We ran LAK on RhZnCu₄ (F4̄3m) (lattice fixed to that of RhAuCu₄) and found that its density of states within about 0.2 eV of the Fermi level is 0.487 states/eV per atom. We ran PBEsol on KLiBe₂As₂ (P3̄m1) and found that its energy of formation is -0.42 eV/atom. We ran LDA on GaBP2 (P-4m2) (-1.2% biaxial strain in the (110) plane) and found that its volume is 15.0 Å³/atom. When ZnAlSbTe (R3m) is calculated with LC-ωPBE, the calculated smallest direct gap is 6.380 eV.